Simulation summary

| Crystal | Case | Functional | Wiberg bond order from Ge to hydroxide |
|---|---|---|---|
| [Ge(OH)$_4$](aq) | tetrahedral geometry, singlet state | ωB97M-V/SMD//B3LYP-D4 with no outer waters | 0.78 |